First-principles data

BaZnSi in Pmmm, orthorhombic by DFT (r2SCAN) → average partial charge on barium by Bader partitioning 1.22 e, average partial charge on zinc by Bader partitioning -0.33 e, average partial charge on silicon by Bader partitioning -0.89 e
V2RhIr3 in Cmmm, orthorhombic by DFT (r2SCAN) → average partial charge on vanadium by Bader partitioning 1.30 e, average partial charge on rhodium by Bader partitioning -0.25 e, average partial charge on iridium by Bader partitioning -0.78 e
Zr2NbAu in P4/mmm, tetragonal by DFT (r2SCAN) → average partial charge on zirconium by Bader partitioning 1.07 e, average partial charge on niobium by Bader partitioning -0.60 e, average partial charge on gold by Bader partitioning -1.54 e
Sc2Cr2Co15 in R-3m, rhombohedral by DFT (r2SCAN) → average partial charge on scandium by Bader partitioning 1.63 e, average partial charge on chromium by Bader partitioning 0.57 e, average partial charge on cobalt by Bader partitioning -0.29 e